Simulation summary

Ca9TeSe2C9 (space group No. 189) by AM05 (remark: doubtful: it includes the strain energy of another functional's geometry) => energy relative to the composition-weighted average of Ca3SeC3 and Ca3TeC3 in their P-6m2 forms 2.358 meV/atom